crystal, system, functional, remark, result
"silanol-terminated SiO2 (α-cristobalite, (101) face) with 4.9 single ≡Si–OH sites per nm²", "Si atom (in Cl3Si; bonded to 3 Cl, and to O of the surface) of the adsorbed product of the step O-SiMe3* + SiCl4 → O-SiCl3* + SiMe3Cl (earlier: SiMe3(NMe2) binds at O-H and loses NMe2 as HNMe2), areal coverage of 0.61 per square nanometer", r²SCAN ΔSCF on r²SCAN+rVV10 geometries, not checked against measurements; the product may have lower forms, EB(Si 2p3/2) − EB(Si 2p3/2 of Si bonded to 4 Cl in gas-phase SiCl4) -0.61 eV; Si 2p3/2 initial-state shift vs. Si bound to 4 Cl in SiCl4(g) -0.13 eV; screening term in ΔEB(Si 2p3/2) relative to Si bound to 4 Cl in SiCl4(g) -0.48 eV
bare α-Al2O3 (0001) substrate, "Si atom (in I3Si; bonded to 3 I, and to O of the surface) of reacted SiI4 (split into I3Si (on Al and O) and I (on Al)), areal coverage of 0.73 per square nanometer", r²SCAN ΔSCF on r²SCAN+rVV10 geometries, not checked against measurements; other products may be lower, EB(Si 2p3/2) − EB(Si 2p3/2 of Si bonded to 4 I in gas-phase SiI4) -0.95 eV; Si 2p3/2 initial-state shift vs. Si bound to 4 I in SiI4(g) -0.39 eV; screening term in ΔEB(Si 2p3/2) relative to Si bound to 4 I in SiI4(g) -0.56 eV
silicon (100) surface in the 2×1 reconstruction with one hydrogen atom bonded to each dimer atom, "Si atom (in C3H7Cl2Si; bonded to C and 2 Cl, and to Si of the surface) of the adsorbed product of the step Si-H* + Si(nPr)Cl3 → Si-Si(nPr)Cl2* + HCl, areal coverage of 0.85 per square nanometer", PBEsol ΔSCF on r²SCAN+rVV10 geometries, not checked against measurements; the product may have lower forms, core-level Si 2p3/2 binding-energy shift (relative to Si bonded to C and 3 Cl in gaseous Si(nPr)Cl3) -2.66 eV
pristine monoclinic HfO2(-111), "Si atom (bonded to N and 3 C; one of 2 alike) of intact adsorbed SiMe3(NHSiMe3), areal coverage of 0.76 per square nanometer", HSE06 ΔSCF on r²SCAN+rVV10 geometries, "not checked against measurements; at best metastable, as a reacted form is lower", core-level Si 2p3/2 binding-energy shift (relative to Si bonded to N and 3 C in gaseous SiMe3(NHSiMe3)) 0.51 eV
Ru(0001) (clean surface), "Si atom (in C3H9Si; bonded to 3 C, and to 3 Ru of the surface) of reacted SiHMe3 (split into C3H9Si (on Ru) and H (on Ru)), areal coverage of 0.99 per square nanometer", RPBE ΔSCF on r²SCAN+rVV10 geometries, not checked against measurements; other products may be lower, "core-level Si 2p3/2 binding-energy shift (relative to Si bonded to H and 3 C in gaseous SiHMe3, after adding the adsorbate-free surface's work function) -1.38 eV"